DFT results

[r²SCAN] NbN (#225), in shear on (111) along [-1-12], other stresses relaxed (remark: in r2SCAN the structure is unstable, or nearly so, even before it's strained): interatomic distance of the most elongated Nb-N neighbor pair at 33.2% applied shear strain = 2.549 Å, interatomic distance of the most elongated Nb-N neighbor pair at 35% applied shear strain = 2.580 Å